{"compound": "TiTa5W6", "space_group": "Immm, No. 71", "system": "(001) facet, 6.8-Å-thick slab", "method": "EAM (force field)", "surface energy γ [J m⁻²]": 2.29}